Computed values

DFT-HSE06 run on elemental silicon, Si_i center, charge -1, spin 1/2, about C2v symmetry, nucleus: Si with 4 Si at 2.35 to 2.36 Å, 6.72 Å from the atom with the most spin, mean of 4 alike (remark: probably depends on the cell's size; sensitive to the k-mesh; rough, as it's sensitive to the k-mesh; the isotropic part lacks core polarization) finished: eigenvalue of A(²⁹Si) closest to zero = -6.10 MHz, intermediate-magnitude principal value of the ²⁹Si hyperfine tensor = -6.31 MHz, largest-magnitude principal value of the ²⁹Si hyperfine tensor = -7.06 MHz